formula	symmetry	case	theory	remark	result
Mg0.75Mn0.25V2O4	No. 88	configurationally random alloy	r²SCAN+U	-	formation energy per atom -2.6 eV atom⁻¹
rhombohedral Al2 Mg1 S4	No. 166	Vac_S	hybrid DFT (HSE06)	further charges may be stable	(2+/0) CTL above the VBM 1.31 eV; (2+/0) CTL below the CBM 1.67 eV
tetragonal Ge2 Mg1 Tb2	No. 127	(1 0 0) face, Mg termination above Ge	DFT (r2SCAN)	-	work function φ 3.9 eV
monoclinic S2 Sb1	No. 12	(1 1 0) face, Sb termination above SbS	r²SCAN+rVV10	-	change in distance of the outermost Sb atoms from the slab midplane on relaxation -0.32 angstrom